Q: What does Meep, on r2SCAN give for Rh5TaTi6 (Immm, #71)?
A: The wire-grid extinction ratio at 248 nm is 29.7 dB and the wire-grid transmittance at 248 nm is 55 %.

Q: What does r2SCANh give for AgGaMg2S4 (I-42m, #121)?
A: The energy of formation is -1.18 eV per atom.